Simulation summary

Calculations on BaZn2Al in R-3m with DFT (PBEsol) yield a resistivity times mean free path, ρλ (mean over directions) of 12.74 10⁻¹⁶ Ω m², a resistivity times mean free path, ρλ (in the basal plane) of 11.01 10⁻¹⁶ Ω m², a resistivity times mean free path, ρλ (along c) of 18.62 10⁻¹⁶ Ω m², a Poisson's ratio (Hill average) of 0.289, a longitudinal speed of sound in a polycrystal of 3.816 km/s and a transverse speed of sound in a polycrystal of 2.080 km/s.
With DFT (PBEsol), we obtain for MoZn<sub>2</sub>Ga in P4/mmm a resistivity times mean free path, ρλ (mean over directions) of 12.02 10⁻¹⁶ Ω m², a resistivity times mean free path, ρλ (in the basal plane) of 10.14 10⁻¹⁶ Ω m², a resistivity times mean free path, ρλ (along c) of 19.11 10⁻¹⁶ Ω m² and a Poisson's ratio (Hill average) of 0.324.
With DFT (PBEsol), we obtain for Rh<sub>3</sub>Cu<sub>2</sub>In in P4/mmm (on the lattice of Rh3Zn2In) a resistivity times mean free path, ρλ (mean over directions) of 9.342 10⁻¹⁶ Ω m², a resistivity times mean free path, ρλ (in the basal plane) of 8.767 10⁻¹⁶ Ω m² and a resistivity times mean free path, ρλ (along c) of 10.75 10⁻¹⁶ Ω m².
Calculations on WRuAl in I4mm with DFT (PBEsol) yield a resistivity times mean free path, ρλ (mean over directions) of 11.97 10⁻¹⁶ Ω m², a resistivity times mean free path, ρλ (in the basal plane) of 12.74 10⁻¹⁶ Ω m², a resistivity times mean free path, ρλ (along c) of 10.68 10⁻¹⁶ Ω m², a Poisson's ratio (Hill average) of 0.273, a longitudinal speed of sound in a polycrystal of 5.846 km/s and a transverse speed of sound in a polycrystal of 3.265 km/s.
With DFT (PBEsol), we obtain for TiV<sub>3</sub> in P4/mmm a resistivity times mean free path, ρλ (mean over directions) of 3.718 10⁻¹⁶ Ω m², a resistivity times mean free path, ρλ (in the basal plane) of 3.786 10⁻¹⁶ Ω m², a resistivity times mean free path, ρλ (along c) of 3.589 10⁻¹⁶ Ω m², a Poisson's ratio (Hill average) of 0.413, a longitudinal speed of sound in a polycrystal of 5.918 km/s and a transverse speed of sound in a polycrystal of 2.274 km/s.
Calculations on Ir<sub>2</sub>CuZn in P4mm with DFT (PBEsol) yield a resistivity times mean free path, ρλ (mean over directions) of 9.708 10⁻¹⁶ Ω m², a resistivity times mean free path, ρλ (in the basal plane) of 8.670 10⁻¹⁶ Ω m², a resistivity times mean free path, ρλ (along c) of 12.77 10⁻¹⁶ Ω m², a Poisson's ratio (Hill average) of 0.302, a longitudinal speed of sound in a polycrystal of 4.698 km/s and a transverse speed of sound in a polycrystal of 2.504 km/s.
Calculations on ordered In<sub>0.5</sub>Ga<sub>0.5</sub>Ni in P4/mmm with DFT (PBEsol) yield a resistivity times mean free path, ρλ (mean over directions) of 8.351 10⁻¹⁶ Ω m², a resistivity times mean free path, ρλ (in the basal plane) of 7.548 10⁻¹⁶ Ω m², a resistivity times mean free path, ρλ (along c) of 10.60 10⁻¹⁶ Ω m², a Poisson's ratio (Hill average) of 0.346, a longitudinal speed of sound in a polycrystal of 4.849 km/s and a transverse speed of sound in a polycrystal of 2.355 km/s.
Calculations on YRuSi in P-6m2 with DFT (PBEsol) yield a resistivity times mean free path, ρλ (mean over directions) of 11.89 10⁻¹⁶ Ω m², a resistivity times mean free path, ρλ (in the basal plane) of 12.61 10⁻¹⁶ Ω m², a resistivity times mean free path, ρλ (along c) of 10.68 10⁻¹⁶ Ω m², a Poisson's ratio (Hill average) of 0.373, a longitudinal speed of sound in a polycrystal of 4.584 km/s and a transverse speed of sound in a polycrystal of 2.066 km/s.
With DFT (PBEsol), we obtain for ZrNb<sub>2</sub>Mo in P4/mmm a resistivity times mean free path, ρλ (mean over directions) of 6.691 10⁻¹⁶ Ω m², a resistivity times mean free path, ρλ (in the basal plane) of 5.946 10⁻¹⁶ Ω m², a resistivity times mean free path, ρλ (along c) of 8.933 10⁻¹⁶ Ω m², a Poisson's ratio (Hill average) of 0.357, a longitudinal speed of sound in a polycrystal of 5.164 km/s and a transverse speed of sound in a polycrystal of 2.436 km/s.
With DFT (PBEsol), we obtain for TiWGe in I4mm a resistivity times mean free path, ρλ (mean over directions) of 18.31 10⁻¹⁶ Ω m², a resistivity times mean free path, ρλ (in the basal plane) of 20.84 10⁻¹⁶ Ω m², a resistivity times mean free path, ρλ (along c) of 14.73 10⁻¹⁶ Ω m², a Poisson's ratio (Hill average) of 0.277, a longitudinal speed of sound in a polycrystal of 5.501 km/s and a transverse speed of sound in a polycrystal of 3.055 km/s.
Calculations on TaRh<sub>2</sub>Zn in P4/mmm with DFT (PBEsol) yield a resistivity times mean free path, ρλ (mean over directions) of 7.216 10⁻¹⁶ Ω m², a resistivity times mean free path, ρλ (in the basal plane) of 7.074 10⁻¹⁶ Ω m², a resistivity times mean free path, ρλ (along c) of 7.518 10⁻¹⁶ Ω m², a Poisson's ratio (Hill average) of 0.366, a longitudinal speed of sound in a polycrystal of 4.799 km/s and a transverse speed of sound in a polycrystal of 2.205 km/s.
Calculations on NbNi<sub>2</sub>Cu in I4/mmm with DFT (PBEsol) yield a resistivity times mean free path, ρλ (mean over directions) of 15.99 10⁻¹⁶ Ω m², a resistivity times mean free path, ρλ (in the basal plane) of 15.48 10⁻¹⁶ Ω m², a resistivity times mean free path, ρλ (along c) of 17.11 10⁻¹⁶ Ω m², a Poisson's ratio (Hill average) of 0.352, a longitudinal speed of sound in a polycrystal of 5.787 km/s and a transverse speed of sound in a polycrystal of 2.765 km/s.
Calculations on Mo<sub>2</sub>IrNi in P4/mmm with DFT (PBEsol) yield a resistivity times mean free path, ρλ (mean over directions) of 8.582 10⁻¹⁶ Ω m², a resistivity times mean free path, ρλ (in the basal plane) of 7.629 10⁻¹⁶ Ω m², a resistivity times mean free path, ρλ (along c) of 11.44 10⁻¹⁶ Ω m², a Poisson's ratio (Hill average) of 0.293, a longitudinal speed of sound in a polycrystal of 6.044 km/s and a transverse speed of sound in a polycrystal of 3.268 km/s.
With DFT (PBEsol), we obtain for TiHfNiAu in P4mm a resistivity times mean free path, ρλ (mean over directions) of 12.68 10⁻¹⁶ Ω m², a resistivity times mean free path, ρλ (in the basal plane) of 11.07 10⁻¹⁶ Ω m², a resistivity times mean free path, ρλ (along c) of 17.87 10⁻¹⁶ Ω m², a Poisson's ratio (Hill average) of 0.307, a longitudinal speed of sound in a polycrystal of 4.442 km/s and a transverse speed of sound in a polycrystal of 2.345 km/s.
Calculations on BaY<sub>3</sub>Pd in Pm-3m with DFT (PBEsol) yield a resistivity times mean free path, ρλ (mean over directions) of 21.70 10⁻¹⁶ Ω m², a Poisson's ratio (Hill average) of 0.304, a longitudinal speed of sound in a polycrystal of 3.786 km/s, a transverse speed of sound in a polycrystal of 2.009 km/s and an elastic Debye temperature of 206.6 K.
Calculations on Rh3Cu in P4/mmm with DFT (PBEsol) yield a resistivity times mean free path, ρλ (mean over directions) of 6.132 10⁻¹⁶ Ω m², a resistivity times mean free path, ρλ (in the basal plane) of 5.422 10⁻¹⁶ Ω m², a resistivity times mean free path, ρλ (along c) of 8.306 10⁻¹⁶ Ω m², a Poisson's ratio (Hill average) of 0.282, a longitudinal speed of sound in a polycrystal of 5.988 km/s and a transverse speed of sound in a polycrystal of 3.299 km/s.
Calculations on Sc<sub>2</sub>AsS in R-3m with DFT (PBEsol) yield a resistivity times mean free path, ρλ (mean over directions) of 14.03 10⁻¹⁶ Ω m², a resistivity times mean free path, ρλ (in the basal plane) of 14.46 10⁻¹⁶ Ω m², a resistivity times mean free path, ρλ (along c) of 13.24 10⁻¹⁶ Ω m², a Poisson's ratio (Hill average) of 0.233, a longitudinal speed of sound in a polycrystal of 6.452 km/s and a transverse speed of sound in a polycrystal of 3.809 km/s.
With DFT (PBEsol), we obtain for VMo in P4/nmm a resistivity times mean free path, ρλ (mean over directions) of 6.299 10⁻¹⁶ Ω m², a resistivity times mean free path, ρλ (in the basal plane) of 6.050 10⁻¹⁶ Ω m², a resistivity times mean free path, ρλ (along c) of 6.864 10⁻¹⁶ Ω m², a Poisson's ratio (Hill average) of 0.333, a longitudinal speed of sound in a polycrystal of 6.437 km/s and a transverse speed of sound in a polycrystal of 3.222 km/s.
Calculations on Mo<sub>2</sub>GaC in P-6m2 with DFT (PBEsol) yield a resistivity times mean free path, ρλ (mean over directions) of 10.88 10⁻¹⁶ Ω m², a resistivity times mean free path, ρλ (in the basal plane) of 8.849 10⁻¹⁶ Ω m², a resistivity times mean free path, ρλ (along c) of 20.13 10⁻¹⁶ Ω m², a Poisson's ratio (Hill average) of 0.266, a longitudinal speed of sound in a polycrystal of 6.745 km/s and a transverse speed of sound in a polycrystal of 3.809 km/s.
With DFT (PBEsol), we obtain for RuNi<sub>2</sub>Cu in P-6m2 a resistivity times mean free path, ρλ (mean over directions) of 6.463 10⁻¹⁶ Ω m², a resistivity times mean free path, ρλ (in the basal plane) of 6.151 10⁻¹⁶ Ω m², a resistivity times mean free path, ρλ (along c) of 7.195 10⁻¹⁶ Ω m², a Poisson's ratio (Hill average) of 0.320, a longitudinal speed of sound in a polycrystal of 5.937 km/s and a transverse speed of sound in a polycrystal of 3.057 km/s.
Calculations on Ta2AlC in R3m with DFT (PBEsol) yield a resistivity times mean free path, ρλ (mean over directions) of 13.19 10⁻¹⁶ Ω m², a resistivity times mean free path, ρλ (in the basal plane) of 9.687 10⁻¹⁶ Ω m², a resistivity times mean free path, ρλ (along c) of 47.81 10⁻¹⁶ Ω m², a Poisson's ratio (Hill average) of 0.239, a longitudinal speed of sound in a polycrystal of 5.681 km/s and a transverse speed of sound in a polycrystal of 3.328 km/s. As measured, Ta2AlC (211 MAX phase, P63/mmc) has a Poisson's ratio of 0.2, a longitudinal speed of sound of 5350 m/s and a transverse speed of sound of 3250 m/s.
Calculations on MgRhCu<sub>2</sub> in I4/mmm with DFT (PBEsol) yield a resistivity times mean free path, ρλ (mean over directions) of 10.30 10⁻¹⁶ Ω m², a resistivity times mean free path, ρλ (in the basal plane) of 11.94 10⁻¹⁶ Ω m², a resistivity times mean free path, ρλ (along c) of 8.089 10⁻¹⁶ Ω m², a Poisson's ratio (Hill average) of 0.371, a longitudinal speed of sound in a polycrystal of 4.943 km/s and a transverse speed of sound in a polycrystal of 2.240 km/s.
With DFT (PBEsol), we obtain for SrMg<sub>2</sub>Rh in R3m a resistivity times mean free path, ρλ (mean over directions) of 18.87 10⁻¹⁶ Ω m², a resistivity times mean free path, ρλ (in the basal plane) of 17.00 10⁻¹⁶ Ω m², a resistivity times mean free path, ρλ (along c) of 24.19 10⁻¹⁶ Ω m², a Poisson's ratio (Hill average) of 0.315, a longitudinal speed of sound in a polycrystal of 3.966 km/s and a transverse speed of sound in a polycrystal of 2.060 km/s.
With DFT (PBEsol), we obtain for Hf<sub>2</sub>Ga in I4/mmm a resistivity times mean free path, ρλ (mean over directions) of 15.51 10⁻¹⁶ Ω m², a resistivity times mean free path, ρλ (in the basal plane) of 11.94 10⁻¹⁶ Ω m², a resistivity times mean free path, ρλ (along c) of 38.49 10⁻¹⁶ Ω m², a Poisson's ratio (Hill average) of 0.329, a longitudinal speed of sound in a polycrystal of 3.915 km/s and a transverse speed of sound in a polycrystal of 1.975 km/s.
With DFT (PBEsol), we obtain for NbIn2 in P4/mmm a resistivity times mean free path, ρλ (mean over directions) of 18.57 10⁻¹⁶ Ω m², a resistivity times mean free path, ρλ (in the basal plane) of 13.96 10⁻¹⁶ Ω m², a resistivity times mean free path, ρλ (along c) of 54.62 10⁻¹⁶ Ω m², a Poisson's ratio (Hill average) of 0.366, a longitudinal speed of sound in a polycrystal of 4.121 km/s and a transverse speed of sound in a polycrystal of 1.894 km/s.
With DFT (PBEsol), we obtain for ordered ZrIn<sub>0.5</sub>Al<sub>0.5</sub> in I-4m2 a resistivity times mean free path, ρλ (mean over directions) of 20.63 10⁻¹⁶ Ω m², a resistivity times mean free path, ρλ (in the basal plane) of 29.73 10⁻¹⁶ Ω m², a resistivity times mean free path, ρλ (along c) of 12.79 10⁻¹⁶ Ω m² and a Poisson's ratio (Hill average) of 0.325.
With DFT (PBEsol), we obtain for CuSnAsSb in R3m a resistivity times mean free path, ρλ (mean over directions) of 18.18 10⁻¹⁶ Ω m², a resistivity times mean free path, ρλ (in the basal plane) of 16.48 10⁻¹⁶ Ω m², a resistivity times mean free path, ρλ (along c) of 22.90 10⁻¹⁶ Ω m², a Poisson's ratio (Hill average) of 0.393, a longitudinal speed of sound in a polycrystal of 3.420 km/s and a transverse speed of sound in a polycrystal of 1.434 km/s.
Calculations on NiAu<sub>2</sub>Zn in P4/mmm with DFT (PBEsol) yield a resistivity times mean free path, ρλ (mean over directions) of 17.43 10⁻¹⁶ Ω m², a resistivity times mean free path, ρλ (in the basal plane) of 14.41 10⁻¹⁶ Ω m², a resistivity times mean free path, ρλ (along c) of 30.06 10⁻¹⁶ Ω m², a Poisson's ratio (Hill average) of 0.361, a longitudinal speed of sound in a polycrystal of 4.027 km/s and a transverse speed of sound in a polycrystal of 1.877 km/s.
Calculations on Au<sub>2</sub>PdSn in I-4m2 with DFT (PBEsol) yield a resistivity times mean free path, ρλ (mean over directions) of 10.60 10⁻¹⁶ Ω m², a resistivity times mean free path, ρλ (in the basal plane) of 9.894 10⁻¹⁶ Ω m², a resistivity times mean free path, ρλ (along c) of 12.37 10⁻¹⁶ Ω m², a Poisson's ratio (Hill average) of 0.437, a longitudinal speed of sound in a polycrystal of 3.399 km/s and a transverse speed of sound in a polycrystal of 1.136 km/s.
Calculations on Y<sub>2</sub>SbTe in R-3m with DFT (PBEsol) yield a resistivity times mean free path, ρλ (mean over directions) of 17.98 10⁻¹⁶ Ω m², a resistivity times mean free path, ρλ (in the basal plane) of 17.71 10⁻¹⁶ Ω m², a resistivity times mean free path, ρλ (along c) of 18.55 10⁻¹⁶ Ω m², a Poisson's ratio (Hill average) of 0.267, a longitudinal speed of sound in a polycrystal of 4.282 km/s and a transverse speed of sound in a polycrystal of 2.415 km/s.
With DFT (PBEsol), we obtain for TaRhIr<sub>2</sub> in P4/mmm a resistivity times mean free path, ρλ (mean over directions) of 11.74 10⁻¹⁶ Ω m², a resistivity times mean free path, ρλ (in the basal plane) of 11.17 10⁻¹⁶ Ω m², a resistivity times mean free path, ρλ (along c) of 13.07 10⁻¹⁶ Ω m², a Poisson's ratio (Hill average) of 0.243, a longitudinal speed of sound in a polycrystal of 5.656 km/s and a transverse speed of sound in a polycrystal of 3.294 km/s.
Calculations on TiPdRhGa in I-4m2 with DFT (PBEsol) yield a resistivity times mean free path, ρλ (mean over directions) of 43.48 10⁻¹⁶ Ω m², a resistivity times mean free path, ρλ (in the basal plane) of 69.38 10⁻¹⁶ Ω m², a resistivity times mean free path, ρλ (along c) of 24.90 10⁻¹⁶ Ω m² and a Poisson's ratio (Hill average) of 0.346.